Computed values

Mg2IrAl3 intermetallic [P6_3/mmc, #194]; MACE-MPA-0 (machine-learned potential); lowest optical phonon at the zone centre (negative if imaginary): 79.94 cm⁻¹
Hf2TiRh3 intermetallic [P4/mmm, #123]; PET-MAD-S 1.6 (machine-learned potential); lowest optical phonon at the zone centre (negative if imaginary): 50.54 cm⁻¹
ZnSiO3 [Pnc2]; rigid-ion Morse (force field); lowest optical phonon at the zone centre (negative if imaginary): -125.2 cm⁻¹
SrNi2Si2 (strontium nickel silicide) [I4/mmm, #139]; PBEsol; lowest optical phonon at the zone centre (negative if imaginary): 121.7 cm⁻¹
Cd4ZnSTe4 [R3m, #160]; PBEsol; lowest optical phonon at the zone centre (negative if imaginary): 21.63 cm⁻¹
LaYRuPd [F-43m]; PBEsol; lowest optical phonon at the zone centre (negative if imaginary): 68.40 cm⁻¹
ordered CaMg1.5Zn0.5 [P6_3/mmc, #194]; MACE-MPA-0 (machine-learned potential); lowest optical phonon at the zone centre (negative if imaginary): 66.43 cm⁻¹
Co4PdNi3 intermetallic [C2/m, #12]; EAM (force field); lowest optical phonon at the zone centre (negative if imaginary): 78.42 cm⁻¹
Fe7Co intermetallic [Fmmm, #69]; EAM (force field); lowest optical phonon at the zone centre (negative if imaginary): 101.2 cm⁻¹
AuAg3In8 intermetallic [Pm-3m, #221]; PBEsol; lowest optical phonon at the zone centre (negative if imaginary): 50.67 cm⁻¹
Y3Sc7 intermetallic [C2/m, #12]; PET-MAD-S 1.6 (machine-learned potential); lowest optical phonon at the zone centre (negative if imaginary): 77.80 cm⁻¹
PtNi3Al6 intermetallic [P3m1, #156]; EAM (force field); lowest optical phonon at the zone centre (negative if imaginary): 38.90 cm⁻¹